Simulation summary

formula	case	theory	remark	base-10 logarithm of the uptake rate on Ru(0001) relative to SiOCH at 150 °C	base-10 logarithm of the uptake rate on Ru(0001) relative to SiOCH at 250 °C
clean Ru(0001) vs. SiOCH modelled as methylated a-SiO2 with 2.8 Si-CH3/nm² and 1.4 OH/nm²	initial uptake of RuO4 after the inhibitor butylphosphonic acid (100 Pa; a layer with a one-molecule gap in each cell wherever it stays, which leaves SiOCH with none), at 10 Pa precursor	transition-state theory on rev-vdW-DF2//r2SCAN+rVV10 (no better than guessing on published processes)	this method missed its lab check on sticking probabilities; first steps on ideal surfaces, not a film's selectivity; one patch of a glass that a learned potential made; the slab may have a lower form; this approach missed its lab check on selectivity; uptake on Ru(0001) is rough; uptake on SiOCH may be too low	13.8	11.9